Calculated properties

[GGA-PBEsol] Hf at the Σ11 (332)[11̄0] STGB in bcc Mo, area per solute atom of 0.93 nm² (remark: only its sign in r2SCAN was checked against measurements): Rice-Wang embrittlement energy per solute atom, signed negative for embrittlers and positive for cohesion enhancers, solute at its lowest-energy site on either fracture surface = -0.21 eV